amorphous Ga-Zn mixed oxide with a molar Ga-to-Zn ratio of 1:2, O atom (neighbours Ga at 1.88 Å (which has 4 O), Zn at 1.92 Å (4 O), Zn at 2.05 Å (4 O), Zn at 2.18 Å (5 O)), quenched structure 1, no defects, broadening of 1 eV, energy axis shifted so the ZnO peak matches experiment
functional: r2SCAN with half a core hole
remark: not checked against measurements; a learned potential made the glass
O K-edge XAS peak cross-section (1st of 3 peaks): 0.85 Mb
X-ray absorption cross-section σ at the 2nd of 3 O K-edge peaks: 1.18 Mb
O K-edge XANES intensity at the top of peak 3 of 3 (as a cross section): 0.90 Mb

amorphous In-Zn mixed oxide with a molar In-to-Zn ratio of 1:3, O atom (of a hydroxyl; neighbours Zn at 2.06 Å (which has 4 O), Zn at 2.07 Å (4 O), In at 2.18 Å (6 O); H at 0.979 Å; 0.98 Å from the defect) at interstitial H (charge +1; as a hydroxyl; nearest metals Zn at 2.3 Å, Zn at 2.5 Å, Zn at 2.5 Å, Zn at 2.5 Å and In at 2.6 Å), broadening = 1 eV, energy calibrated to expt. ZnO peak
functional: r2SCAN with half a core hole
remark: not checked against measurements; a learned potential made the glass
σ_abs at the only O K-edge peak: 1.49 Mb

amorphous Ga-Zn mixed oxide with a molar Ga-to-Zn ratio of 5:1, O atom (neighbours Ga at 1.84 Å (which has 4 O), Ga at 1.87 Å (4 O), Ga at 1.97 Å (5 O); 3.14 Å from the defect) at an O vacancy (charge +2; the missing O was bonded to 3 Ga; nearest metals Ga at 1.5 Å, Ga at 2.0 Å, Ga at 2.8 Å, Ga at 3.0 Å and Ga at 3.4 Å), broadening = 1 eV, energy calibrated to expt. ZnO peak
functional: r2SCAN with half a core hole
remark: not checked against measurements; a learned potential made the glass
O K-edge XAS peak cross-section (1st of 2 peaks): 1.15 Mb
X-ray absorption cross-section σ at the 2nd of 2 O K-edge peaks: 1.06 Mb

amorphous In-Ga-Zn-O (In:Ga:Zn = 3:2:1), O atom (neighbours In at 2.05 Å (which has 4 O), In at 2.11 Å (6 O), In at 2.28 Å (6 O)), quenched structure 5, no defects, broadening of 1 eV, energy axis shifted so the ZnO peak matches experiment
functional: r2SCAN with half a core hole
remark: not checked against measurements; a learned potential made the glass
O K-edge XAS peak cross-section (1st of 2 peaks): 1.41 Mb
X-ray absorption cross-section σ at the 2nd of 2 O K-edge peaks: 0.81 Mb

amorphous Ga-Zn oxide (Ga:Zn = 2:1), O atom (neighbours Ga at 1.87 Å (which has 4 O), Ga at 1.89 Å (4 O), Ga at 1.95 Å (5 O)), defect-free, quenched sample 4, 1 eV broadening, energy scale calibrated to ZnO's measured peak
functional: r2SCAN with half a core hole
remark: not checked against measurements; a learned potential made the glass
O K-edge XAS peak cross-section (1st of 2 peaks): 1.19 Mb
X-ray absorption cross-section σ at the 2nd of 2 O K-edge peaks: 1.20 Mb

amorphous In-Ga-Zn-O (In:Ga:Zn = 1:3:2), O atom (neighbours Ga at 1.93 Å (which has 4 O), Zn at 2.02 Å (4 O), Zn at 2.02 Å (4 O), In at 2.11 Å (4 O); 3.98 Å from the defect) at an O vacancy (charge 0; the missing O was bonded to 1 In, 2 Ga and 1 Zn; nearest metals In at 1.6 Å, Ga at 2.0 Å, Zn at 2.1 Å, Ga at 2.2 Å and Zn at 3.6 Å), broadening = 1 eV, energy calibrated to expt. ZnO peak
functional: r2SCAN with half a core hole
remark: not checked against measurements; a learned potential made the glass
O K-edge XAS peak cross-section (1st of 3 peaks): 1.18 Mb
X-ray absorption cross-section σ at the 2nd of 3 O K-edge peaks: 0.96 Mb
O K-edge XANES intensity at the top of peak 3 of 3 (as a cross section): 0.68 Mb

amorphous In-Zn mixed oxide with a molar In-to-Zn ratio of 1:2, O atom (neighbours Zn at 1.96 Å (which has 4 O), Zn at 1.98 Å (4 O), Zn at 1.99 Å (4 O), In at 2.09 Å (5 O)), quenched structure 4, no defects, broadening of 1 eV, energy axis shifted so the ZnO peak matches experiment
functional: r2SCAN with a full core hole
remark: not checked against measurements; a learned potential made the glass
O K-edge XAS peak cross-section (1st of 3 peaks): 0.88 Mb
X-ray absorption cross-section σ at the 2nd of 3 O K-edge peaks: 0.98 Mb
O K-edge XANES intensity at the top of peak 3 of 3 (as a cross section): 0.78 Mb

amorphous In-Ga mixed oxide with a molar In-to-Ga ratio of 1:1, O atom (neighbours In at 2.01 Å (which has 6 O), Ga at 2.02 Å (5 O), In at 2.26 Å (7 O), In at 2.29 Å (6 O)), quenched structure 8, no defects, broadening of 1 eV, energy axis shifted so the ZnO peak matches experiment
functional: r2SCAN with a full core hole
remark: not checked against measurements; a learned potential made the glass
O K-edge XAS peak cross-section (1st of 4 peaks): 0.96 Mb
X-ray absorption cross-section σ at the 2nd of 4 O K-edge peaks: 0.69 Mb
O K-edge XANES intensity at the top of peak 3 of 4 (as a cross section): 0.72 Mb
cross section at the 4th of 4 maxima in the O K-edge XANES: 0.72 Mb

a-InGaZnO₄ obtained at a quenching rate of 270 K ps⁻¹, O atom (neighbours Ga at 1.81 Å (which has 4 O), Zn at 1.95 Å (5 O), In at 2.14 Å (5 O)), quenched structure 6, no defects, broadening of 1 eV, energy axis shifted so the ZnO peak matches experiment
functional: r2SCAN with half a core hole
remark: not checked against measurements; a learned potential made the glass
O K-edge XAS peak cross-section (1st of 2 peaks): 0.77 Mb
X-ray absorption cross-section σ at the 2nd of 2 O K-edge peaks: 1.02 Mb

amorphous In-Ga-Zn-O (In:Ga:Zn = 1:1:4), O atom (of a hydroxyl; neighbours Ga at 1.92 Å (which has 5 O), Zn at 2.00 Å (4 O), In at 2.35 Å (6 O); H at 1.008 Å; 1.01 Å from the defect) at interstitial H (charge +1; as a hydroxyl; nearest metals Zn at 2.4 Å, Ga at 2.4 Å, Zn at 2.6 Å, In at 2.7 Å and Ga at 2.8 Å), broadening = 1 eV, energy calibrated to expt. ZnO peak
functional: LAK with a full core hole on r2SCAN geometries
remark: not checked against measurements; a learned potential made the glass; includes a lasting rearrangement of the glass
O K-edge XAS peak cross-section (1st of 3 peaks): 0.99 Mb
X-ray absorption cross-section σ at the 2nd of 3 O K-edge peaks: 1.43 Mb
O K-edge XANES intensity at the top of peak 3 of 3 (as a cross section): 0.41 Mb

amorphous In-Ga mixed oxide with a molar In-to-Ga ratio of 1:5, O atom (neighbours Ga at 1.85 Å (which has 4 O), Ga at 1.92 Å (5 O), Ga at 1.94 Å (4 O)), quenched structure 2, no defects, broadening of 1 eV, energy axis shifted so the ZnO peak matches experiment
functional: r2SCAN with a full core hole
remark: not checked against measurements; a learned potential made the glass
O K-edge XAS peak cross-section (1st of 3 peaks): 1.58 Mb
X-ray absorption cross-section σ at the 2nd of 3 O K-edge peaks: 0.53 Mb
O K-edge XANES intensity at the top of peak 3 of 3 (as a cross section): 0.53 Mb

amorphous In-Ga-Zn-O (In:Ga:Zn = 2:1:3), O atom (neighbours Zn at 1.94 Å (which has 4 O), Zn at 2.03 Å (4 O), In at 2.10 Å (6 O), Zn at 2.13 Å (4 O)), quenched structure 2, no defects, broadening of 1 eV, energy axis shifted so the ZnO peak matches experiment
functional: r2SCAN with half a core hole
remark: not checked against measurements; a learned potential made the glass
σ_abs at the only O K-edge peak: 1.21 Mb